Simulation summary

Task: estimate the PBE+D3(BJ) result for PbSnCl₆ (R3, #146).
Answer: volume 29.4 Å³ per atom

Task: estimate the DFT-PBEsol result for Ti2SnO6 (C222).
Answer: volume 20.8 Å³ per atom